Calculated properties

Task: estimate the r2SCAN result for Pd at the Σ3 (112)[1-10] symmetric tilt grain boundary in fcc Cu (substituting on the most compressed Cu site, one solute atom per 0.63 nm²) (remark: this method missed its lab check).
Answer: solute segregation energy, referenced to a substitutional site in bulk Cu (negative values favour segregation) 0.19 eV